Simulation summary

With LDA on PBEsol geometries, we obtain for randomly placed interstitial O atoms in CoAl (Pm-3m) (11.8 per 100 lattice sites, begun with parallel moments) (remark: the interstitials may not be on their most stable site; not fully relaxed) a mean size of an atom's magnetic moment of 0.01 μB and a largest size of an atom's magnetic moment of 0.61 μB.

Calculations on Ti lattice sites left vacant at random in pentatitanium trisilicide (P6$_3$/mcm) (6.2 per 100 lattice sites, or 10% of the Ti sites, begun with parallel moments) with LDA on PBEsol geometries (remark: relaxed without spin) yield a mean size of an atom's magnetic moment of 0.00 μB and a largest size of an atom's magnetic moment of 0.00 μB.